Simulation summary

Compound, Space group, Functional, Remark, Result, experimental value
denningite-type CuMnTe₄O₁₀, -, "r²SCAN+U (on a learned potential's structures, which DFT didn't relax again where its forces were small, with any size correction from that potential's own relaxations)", here with no correction for the supercell's size, migration barrier E_m for 3D O diffusion by the vacancy mechanism 0.80 eV, -
platinum aluminum germanide Pt₄AlGe₃, "Pm, No. 6", r²SCAN, -, crystal density 13.18 g/cc; energy above the lowest-energy combination of other phases -2 meV atom⁻¹; E_coh 5.38 eV atom⁻¹; density of states at the Fermi level 0.22 per eV per atom, -
Ge1 Li1 Sb1 Te3, "P3m1, No. 156", r²SCAN+rVV10, -, V/N 27.8 A^3/atom, -
nickel iron sulfide NiFeS₄, "P2₁/c, No. 14", HSE, -, calculated energy band gap 2.01 eV, -
CsCl-type HfPd, -, LDA, -, K_0 179 GPa, -
Be16 Ge8 N1 P31 Si8, "P1, No. 1", r²SCANh, -, magnetic moment 0.00 μB/atom, -
hemimorphite (Zn₄Si₂O₇(OH)₂·H₂O), -, r²SCAN, -, crystal density 3.48 g/cc; energy above the lowest-energy combination of other phases 14 meV atom⁻¹; E_coh 4.53 eV atom⁻¹, "density 3.482 g/cm³ (hemimorphite, 298 K, X-ray diffraction)"
Ta2Rh5Ga, Pbam, r²SCAN, -, V/N 14.5 A^3/atom, -
parkerite (Ni₃Bi₂S₂), -, r²SCAN, -, K_0 67 GPa, -
magnesium cobalt tantalum oxide Mg₂CoTa₂O₈, "C2/c, No. 15", r²SCAN+U, -, largest atom-resolved magnetic moment 2.50 Bohr magnetons; magnetisation μ_0M 0.00 T; energy change from FM to the most stable non-FM ordering -3 meV per magnetic atom, -
Sc4 Se1 Te2, "R3̄m, No. 166", r²SCAN, -, V/N 24.5 A^3/atom, -
barium zinc fluoride Ba₂ZnF₆, "I4/mmm, No. 139", HSE, -, magnetic moment 0.00 μB/atom, -